DFT results

| Crystal | System | Theory | Remark | Result |
|---|---|---|---|---|
| gas-phase reaction Rh(hfac)(C2H4)2 → Rh(hfac)(C2H4) + C2H4 | hfac: hexafluoroacetylacetonato | CCSD(T)//PBE0-D3(BJ) | not checked against measurements | reaction enthalpy for bond cleavage at 298 K 188.1 kJ/mol |
| gas-phase reaction PH2Ph → PH2 + Ph | - | ωB97M-V//PBE0-D3(BJ) | not checked against measurements; a structure keeps a stray imaginary mode | reaction enthalpy for bond cleavage at 298 K 349.9 kJ/mol; free energy change ΔG for the reaction at 298 K, 1 bar 304 kJ/mol; free energy change ΔG for the reaction at 500 K, 1 bar 271 kJ/mol; free energy change ΔG for the reaction at 700 K, 1 bar 239 kJ/mol |
| the gas-phase reaction Mn(guan)2 → Mn(guan) + guan | guan: N,N'-diisopropyl-2-dimethylamidoguanidinato | ωB97M-V//PBE0-D3(BJ) | not checked against measurements | reaction enthalpy for bond cleavage at 298 K 400.4 kJ/mol; free energy change ΔG for the reaction at 298 K, 1 bar 333 kJ/mol; free energy change ΔG for the reaction at 500 K, 1 bar 285 kJ/mol; free energy change ΔG for the reaction at 700 K, 1 bar 236 kJ/mol |
| the gas-phase reaction Te(NHMe)2 → Te(NHMe) + NHMe | - | PBE0-D3(BJ) | not checked against measurements | reaction enthalpy for bond cleavage at 298 K 193.7 kJ/mol; ΔrS(298 K, 1 bar) 183 J/(mol K) |
| gas-phase reaction Ge(NMe2)4 → Ge(NMe2)3 + NMe2 | - | PBE0-D3(BJ) | not checked against measurements | reaction enthalpy for bond cleavage at 298 K 283.3 kJ/mol; ΔrS(298 K, 1 bar) 213 J/(mol K) |
| gas-phase reaction PCl2(NHMe) → PCl2 + NHMe | - | r2SCAN-D4//PBE0-D3(BJ) | not checked against measurements | reaction enthalpy for bond cleavage at 298 K 297.1 kJ/mol |
| gas-phase reaction AlMe2(NHiPr) → AlMe2 + NHiPr | - | r2SCAN-D4//PBE0-D3(BJ) | not checked against measurements | reaction enthalpy for bond cleavage at 298 K 402.7 kJ/mol |
| gas-phase reaction Ta(tBu)Cl4 → TaCl4 + tBu | - | CCSD(T)//PBE0-D3(BJ) | - | reaction enthalpy for bond cleavage at 298 K 187.8 kJ/mol |
| the gas-phase reaction MoCl4(OiPr) → MoCl3(OiPr) + Cl | - | PBE0-D3(BJ) | - | reaction enthalpy for bond cleavage at 298 K 237.3 kJ/mol; ΔrS(298 K, 1 bar) 142 J/(mol K) |
| gas-phase reaction RhCl(CO)2 → Rh(CO)2 + Cl | - | PBE0-D3(BJ) | not checked against measurements | reaction enthalpy for bond cleavage at 298 K 359.6 kJ/mol; ΔrS(298 K, 1 bar) 134 J/(mol K) |
| gas-phase reaction TaF5(AsH3) → TaF5 + AsH3 | - | r2SCAN-D4//PBE0-D3(BJ) | not checked against measurements | reaction enthalpy for bond cleavage at 298 K 38.7 kJ/mol |
| gas-phase reaction Mo(O)Et4 → Mo(O)Et3 + Et | - | CCSD(T)//PBE0-D3(BJ) | - | reaction enthalpy for bond cleavage at 298 K 151.7 kJ/mol |
| gas-phase reaction BBr3(NHMe2) → BBr3 + HNMe2 | - | ωB97M(2)//PBE0-D3(BJ) | this method missed its lab check | reaction enthalpy for bond cleavage at 298 K 149.3 kJ/mol |
| gas-phase reaction CoCl2(tmeda) → CoCl2 + tmeda | tmeda: tetramethylethylenediamine | CCSD(T)//PBE0-D3(BJ) | not checked against measurements | reaction enthalpy for bond cleavage at 298 K 244.2 kJ/mol |
| gas-phase reaction HfCl3(NHtBu) → HfCl3 + NHtBu | - | PBE0-D3(BJ) | not checked against measurements | reaction enthalpy for bond cleavage at 298 K 421.1 kJ/mol; ΔrS(298 K, 1 bar) 186 J/(mol K) |
| gas-phase reaction MgCl(OiPr) → MgCl + OiPr | - | ωB97M(2)//PBE0-D3(BJ) | not checked against measurements | reaction enthalpy for bond cleavage at 298 K 387.7 kJ/mol |
| the gas-phase reaction FeCl2 → FeCl + Cl | - | ωB97M(2)//PBE0-D3(BJ) | a ground state's spin is unsure | reaction enthalpy for bond cleavage at 298 K 456.6 kJ/mol |
| gas-phase reaction Pd(allyl)2 → Pd(allyl) + allyl | - | r2SCAN-D4//PBE0-D3(BJ) | not checked against measurements | reaction enthalpy for bond cleavage at 298 K 295.9 kJ/mol |
| gas-phase reaction FeCpMe(CO)2 → FeCp(CO)2 + Me | - | ωB97M-V//PBE0-D3(BJ) | unsure, as CCSD(T) disagrees | reaction enthalpy for bond cleavage at 298 K 181.6 kJ/mol; free energy change ΔG for the reaction at 298 K, 1 bar 130 kJ/mol; free energy change ΔG for the reaction at 500 K, 1 bar 94 kJ/mol; free energy change ΔG for the reaction at 700 K, 1 bar 59 kJ/mol |
| gas-phase reaction FeF3 → FeF2 + F | - | ωB97M-V//PBE0-D3(BJ) | unsure, as CCSD(T) disagrees | reaction enthalpy for bond cleavage at 298 K 326.7 kJ/mol; free energy change ΔG for the reaction at 298 K, 1 bar 292 kJ/mol; free energy change ΔG for the reaction at 500 K, 1 bar 268 kJ/mol; free energy change ΔG for the reaction at 700 K, 1 bar 244 kJ/mol |
| gas-phase reaction ZrF(NMe2)3 → ZrF(NMe2)2 + NMe2 | - | CCSD(T)//PBE0-D3(BJ) | not checked against measurements | reaction enthalpy for bond cleavage at 298 K 372.1 kJ/mol |
| gas-phase reaction Ru(EtCp)Et(CO)2 → RuEt(CO)2 + EtCp | - | PBE0-D3(BJ) | not checked against measurements | reaction enthalpy for bond cleavage at 298 K 352.8 kJ/mol; ΔrS(298 K, 1 bar) 216 J/(mol K) |
| gas-phase reaction LaCl3(thf) → LaCl3 + THF | thf: tetrahydrofuran | PBE0-D3(BJ) | not checked against measurements | reaction enthalpy for bond cleavage at 298 K 121.5 kJ/mol; ΔrS(298 K, 1 bar) 157 J/(mol K) |
| gas-phase reaction Ge(OH)2 → Ge(OH) + OH | - | PBE0-D3(BJ) | not checked against measurements | reaction enthalpy for bond cleavage at 298 K 433.2 kJ/mol; ΔrS(298 K, 1 bar) 151 J/(mol K) |
| gas-phase reaction InMe2(OSiH3) → InMe(OSiH3) + Me | - | r2SCAN-D4//PBE0-D3(BJ) | not checked against measurements | reaction enthalpy for bond cleavage at 298 K 233.7 kJ/mol |
| gas-phase reaction MoCl4(thf)2 → MoCl4(thf) + THF | thf: tetrahydrofuran | PBE0-D3(BJ) | this method missed its lab check | reaction enthalpy for bond cleavage at 298 K 67.1 kJ/mol; ΔrS(298 K, 1 bar) 209 J/(mol K) |
| gas-phase reaction GeMe3(iPr) → GeMe3 + iPr | - | ωB97M-V//PBE0-D3(BJ) | - | reaction enthalpy for bond cleavage at 298 K 306.9 kJ/mol; free energy change ΔG for the reaction at 298 K, 1 bar 250 kJ/mol; free energy change ΔG for the reaction at 500 K, 1 bar 210 kJ/mol; free energy change ΔG for the reaction at 700 K, 1 bar 171 kJ/mol |
| the gas-phase reaction MgCp(NiPr2) → MgCp + NiPr2 | - | r2SCAN-D4//PBE0-D3(BJ) | not checked against measurements | reaction enthalpy for bond cleavage at 298 K 272.5 kJ/mol |
| gas-phase reaction MoO2I2 → MoO2I + I | - | ωB97M-V//PBE0-D3(BJ) | - | reaction enthalpy for bond cleavage at 298 K 255.1 kJ/mol; free energy change ΔG for the reaction at 298 K, 1 bar 211 kJ/mol; free energy change ΔG for the reaction at 500 K, 1 bar 181 kJ/mol; free energy change ΔG for the reaction at 700 K, 1 bar 151 kJ/mol |
| gas-phase reaction BMe2(CH2tBu) → BMe2 + CH2tBu | - | ωB97M(2)//PBE0-D3(BJ) | not checked against measurements | reaction enthalpy for bond cleavage at 298 K 421.0 kJ/mol |
| gas-phase reaction LaCl3(SMe2) → LaCl3 + Me2S | - | r2SCAN-D4//PBE0-D3(BJ) | not checked against measurements | reaction enthalpy for bond cleavage at 298 K 98.6 kJ/mol |
| gas-phase reaction Zr(tBu)(OMe)3 → Zr(OMe)3 + tBu | - | CCSD(T)//PBE0-D3(BJ) | not checked against measurements | reaction enthalpy for bond cleavage at 298 K 257.4 kJ/mol |